Computed values

threefold-coordinated Ga atom with one dangling bond and three N neighbours, near the interface between HfO<sub>2</sub> and GaN(0001), 0.7 Å into the GaN from interface 1, the Ga face, (0001), of GaN against HfO2, total charge 0, reaction: Ga• + H2O → Ga-OH + H; r2SCAN meta-GGA (remark: one path at one site in one model; the end was held apart, and is no minimum; the released atom ends up bonded, not free; a doubtful saddle; no saddle lies above both ends; not checked against measurements); backward barrier: 0.00 eV
hydroxylated hexagonal La2O3(0001), with 10.0 OH per nm², reaction OH* + NH3 → NH2* + H2O (surface group's replacement), 1.20 nm² cell; ωB97M-V//r2SCAN+rVV10 (remark: not checked against measurements; a higher saddle may lie on the way; a lower path may exist; the product isn't quite the equation's; the saddle covers only a later part of the step; the saddle covers only part of the step); E<sub>a</sub>,rev (from adsorbed products): 0.02 eV
a-Si<sub>3</sub>N<sub>4</sub> surface at coverages of 4.3 nm⁻² for NH<sub>2</sub> and 4.3 nm⁻² for NH, etch step (*N)3Si(NH2) + HCl(g) → (*N)3SiCl + NH3(g) (HCl replacing NH2), scission of the 1.73 Å bond at the Si with starting Si-N bonds of 1.73, 1.73, 1.79 and 1.79 Å, in-plane cell area 1.16 nm²; RPBE//r2SCAN+rVV10 (remark: r2SCAN+rVV10 missed its lab check on barriers; a higher saddle may lie on the way; its edge-sharing tetrahedra may be unusually reactive; one patch of a glass that a learned potential made; one site of one small amorphous model; the saddle covers only a later part of the step; the saddle covers only part of the step; the surface is metastable, as it has a lower form); E<sub>a</sub>,rev (from adsorbed products): 1.06 eV
Ge dangling bond back-bonded to three Ge atoms near the Al<sub>2</sub>O<sub>3</sub>/Ge(001) interface, 0.7 Å into the Ge from interface 1, the upper (001) face of Ge against Al2O3, total charge 0, reaction: among the atoms of Ge-H + HF, a step that breaks Ge-F, Ge-H, Ge-O, Al-O, O-Al and O-H and forms Ge-O, Ge-O, Ge-F, Al-O, Al-O, Al-F and H-H; RPBE (remark: one path at one site in one model; a more direct path may be much lower; an end point may not be fully relaxed; may include a change elsewhere in the stack; more than one step, with one saddle converged; not checked against measurements); backward barrier: 0.99 eV
SiO2 on Si0.75Ge0.25(110) strained to Si, Si dangling bond (backed by three Si, a centre of the Pb family) near the interface, 0.7 Å into the Si0.75Ge0.25 from interface 2, total charge 0, reaction: Si• + H2O → Si-OH + H; r2SCAN meta-GGA (remark: one path at one site in one model; the bonds that change differ from those named; the released atom ends up bonded, not free; the products have a lower arrangement; not checked against measurements); backward barrier: 0.63 eV
O-Al2 dangling bond near the amorphous-Al<sub>2</sub>O<sub>3</sub>/monolayer-MoS<sub>2</sub> heterointerface, 1.7 Å into the amorphous Al2O3 from interface 1, total charge 0, reaction: O-H + H′2 → O-H′ + HH′; RPBE (remark: one path at one site in one model; an end point may not be fully relaxed; more than one step, with one saddle converged; not checked against measurements); backward barrier: 1.05 eV
amorphous SiO<sub>2</sub> with a free OH density of 1.4 nm⁻², etch step (*O)3SiF + HF(g) + NH3(g) → (*O)2SiF2 + *OH + NH3(g) (HF breaking the Si-O back bond, with NH3 as the proton's relay), Si site with initial bond lengths Si-F 1.58 Å and Si-O 1.63, 1.63, 1.65 Å, breaking the 1.65 Å bond, 1.45 nm² cell; HSE06-D3(BJ)//r2SCAN+rVV10 (remark: r2SCAN+rVV10 missed its lab check on barriers; a barrierless path may exist; a higher saddle may lie on the way; one patch of a glass that a learned potential made; one site of one small amorphous model; the saddle covers only a later part of the step; the saddle covers only part of the step; the surface is metastable, as it has a lower form); E<sub>a</sub>,rev (from adsorbed products): 1.29 eV
vacant O site near the interface of (001)-oriented monoclinic HfO<sub>2</sub> on amorphous SiO<sub>2</sub>, 0.6 Å into the amorphous SiO2 from interface 2, total charge +1, reaction: H in the O vacancy → the vacancy + H on a nearby anion; HISS (remark: one path at one site in one model; the products have a lower arrangement; not checked against measurements); backward barrier: 0.05 eV; ΔE = E<sub>final</sub> − E<sub>initial</sub>: 2.76 eV
Cl/Si(100)-(2×1) with Cl-Si-Si-Cl dimers, etch step ClF(g) → Cl (on the site's neighbour Si and a further Si) + F (on the site's own Si), with the surface's Si-Si parted, and Si-Cl formed (the first reaction of ClF near the Si-Si dimer bond of (*Si)2(*SiCl)SiCl), 1.18 nm² surface cell; RPBE//r2SCAN+rVV10 (remark: r2SCAN+rVV10 missed its lab check on barriers; a ligand bridges two atoms, which the equation doesn't show; a state is metallic, and so sensitive to the k-mesh; another bond may react more easily); backward barrier: 2.43 eV
amorphous Al2O3 with 7.2 OH per nm², etch step *Al + *OH + HI(g) → *Al-I + H2O(g) (HI turning OH into H2O), 1.11 nm² cell; ωB97M-V//r2SCAN+rVV10 (remark: not checked against measurements; a higher saddle may lie on the way; a lower path may exist; one patch of a glass that a learned potential made; other bonds change too; the saddle covers only a later part of the step; the saddle covers only part of the step; the surface is metastable, as it has a lower form); reverse activation barrier relative to the adsorbed products: 0.04 eV
Si<sub>0.5</sub>Ge<sub>0.5</sub>(100)-(2×1) surface, each dimer atom capped by one Cl, etch step Cl(g) → Cl (on the site's own Si), with the surface's Ge-Si parted (the first reaction of Cl• near the Si-Si back bond of (*Ge)(*Si)SiCl2; once the site has reacted with 1 Cl2), 1.22 nm² surface cell; rev-vdW-DF2//r2SCAN+rVV10 (remark: r2SCAN+rVV10 missed its lab check on barriers; another bond may react more easily; includes the strain of a crowded layer; one random arrangement of the alloy; semilocal DFT tends to lower or remove radicals' barriers; the etchant has already bound at the start; the saddle covers only part of the step; the saddle may be that of another motion); barrier height for the reverse reaction: 1.09 eV
a Ge dangling bond (backed by two Si and one Ge) near the interface of SiO2 on relaxed Si0.5Ge0.5(001), 0.5 Å into the Si0.5Ge0.5 from interface 2, total charge 0, reaction: Ge• + NH3 → Ge-NH2 + H; RPBE (remark: one path at one site in one model; the bonds that change differ from those named; the released atom ends up bonded, not free; not checked against measurements); backward barrier: 0.27 eV
clean GaN(10-10), strained by −1.5% in its plane, reaction NH3(g) → NH2* + H* (dissociative adsorption; NH2 goes to the Ga atom and H to the N atom) at two bonded surface atoms (bare Ga and bare N), 1.28 nm² cell; r2SCAN+rVV10 (remark: this method missed its lab check on barriers; a state may be no true minimum); reverse activation barrier E<sub>a</sub>(rev): 1.18 eV
Ga DB (As_2O back-bonded) near Al<sub>2</sub>O<sub>3</sub>/In<sub>0.5</sub>Ga<sub>0.5</sub>As(001) with cation termination, 0.5 Å into the In0.5Ga0.5As from interface 1, the upper cation-terminated (001) face of In0.5Ga0.5As against Al2O3, total charge 0, reaction: Ga-H + H2O → Ga-OH + H2; HISS (remark: one path at one site in one model; the products have a lower arrangement; not checked against measurements); backward barrier: 1.13 eV; ΔE = E<sub>final</sub> − E<sub>initial</sub>: 0.09 eV
hydroxylated anatase TiO<sub>2</sub>(001) (4.7 terminal OH nm⁻²), reaction O-Ti(OMe)3* + H2O → O-Ti(OH)(OMe)2* + MeOH (co-reactant's ligand exchange; following O-H* + Ti(OMe)4 → O-Ti(OMe)3* + MeOH; the grafted Ti is bonded to one O and one OH of the surface), 1.28 nm² surface cell; rev-vdW-DF2//r2SCAN+rVV10 (remark: r2SCAN+rVV10 missed its lab check on barriers; a higher saddle may lie on the way; the barrier may be largely the molecule's release from another site; the saddle covers only a later part of the step; the saddle covers only part of the step); E<sub>a</sub>,rev (from adsorbed products): 0.00 eV
chlorinated monoclinic HfO2(-111), with 9.2 Cl per nm², ligand transfer Cl* + Ga(CH3)3 → CH3* + GaCl(CH3)2, which hands CH3 to a top Hf atom (originally bonded to 4 O and 3 Cl), 1.31 nm² cell; r2SCAN+rVV10 (remark: this method missed its lab check on barriers; a far lower form of the product probably exists; a lower path may exist; includes the strain of a crowded layer; the saddle may be that of another motion); reverse activation barrier relative to the adsorbed products: 1.15 eV
an O vacancy near the interface of amorphous Al2O3 on amorphous SiO2, 2.1 Å into the amorphous Al2O3 from interface 1, total charge +2, reaction: H in the O vacancy + H on a nearby anion → the vacancy + H2; HSE06 hybrid DFT (remark: one path at one site in one model; an end point may not be fully relaxed; may include a change elsewhere in the stack; not checked against measurements); backward barrier: 1.04 eV
bare (10-10) surface of wurtzite ZnO, ligand transfer O* + GeF4 → O-GeF3* + F*, which hands F to a top Zn atom (originally bonded to 3 O), 1.34 nm² surface cell; RPBE//r2SCAN+rVV10 (remark: not checked against measurements; a higher saddle may lie on the way; the saddle covers only a later part of the step; the saddle covers only part of the step); barrier height for the reverse reaction: 0.34 eV
otherwise clean Ge(001)-2×1, reaction CH2* → CH* + H* (decomposition of an adsorbed fragment; the group's H moves to a surface Ge atom that is bonded to its site) bridging neighbouring atoms of two dimers in one row (Ge and Ge), 2.56 nm² cell; rev-vdW-DF2//r2SCAN+rVV10 (remark: r2SCAN+rVV10 missed its lab check on barriers; other bonds change too; the surface rearranged as it relaxed); reverse activation barrier E<sub>a</sub>(rev): 1.93 eV
H-covered Ge(001)-2×1, reaction GeH4(g) + H* → GeH3* + H2(g) (exchange with a surface group; the molecule's Ge atom gives one of its own H atoms to the leaving group, and takes the surface's) at a surface Sn atom next to Ge, 2.56 nm² cell; HSE06-D3(BJ)//r2SCAN+rVV10 (remark: not checked against measurements; the path's product lies well above the lowest); E<sub>a</sub>,rev (from adsorbed products): 1.38 eV
In dangling bond (backed by two As and two O) near the Al<sub>2</sub>O<sub>3</sub>/In-terminated InAs(001) interface, 1.0 Å into the InAs from interface 1, the upper cation-terminated (001) face of InAs against Al2O3, total charge 0, reaction: In• + HF → In-F + H; LC-ωPBE (remark: one path at one site in one model; the released atom ends up bonded, not free; an end point may not be fully relaxed; may include a change elsewhere in the stack; a carrier stays in the bands, so the reacting atoms have another charge; not checked against measurements); backward barrier: 0.48 eV
Ru(10-10) with 1.1×10¹⁴ cm⁻² F adsorbed on the terrace, etch step *RuF3 + *F → RuF4(g) (the Ru is an adatom, and takes F from the terrace), 0.92 nm² surface cell; r2SCAN+rVV10 (remark: not checked against measurements; a higher saddle may lie on the way; r2SCAN+rVV10's magnetism here may be an artefact); reverse activation barrier relative to the adsorbed products: 0.31 eV
In<sub>2</sub>O<sub>3</sub>(111) (bixbyite), fluorinated with 10.1 F atoms per nm², etch step *InF3 + *O + HF(g) + HF(g) → *InF3-F + *O-H + HF(g) (HF splitting its H-F bond over InF3 and O, with a second HF as the proton's relay), at a site with one In that starts bonded to O at 2.09, O at 2.17, O at 2.29, F at 2.11, F at 2.16 and F at 2.24 Å, 1.78 nm² cell; RPBE//r2SCAN+rVV10 (remark: not checked against measurements; a higher saddle may lie on the way; a lower path may exist; a surface atom is also pulled from its site; the saddle covers only a later part of the step; the saddle covers only part of the step; the surface has many forms, and lower ones may exist); E<sub>a</sub>,rev (from adsorbed products): 0.52 eV
oxygen vacancy (V_O) close to the interface of SnO(001) with amorphous Al<sub>2</sub>O<sub>3</sub>, 1.7 Å into the amorphous Al2O3 from interface 1, total charge +1, reaction: H in the O vacancy → the vacancy + H on a nearby anion; HSE06+D3(BJ) (remark: one path at one site in one model; the products have a lower arrangement; not checked against measurements); backward barrier: 0.51 eV; ΔE = E<sub>final</sub> − E<sub>initial</sub>: 1.71 eV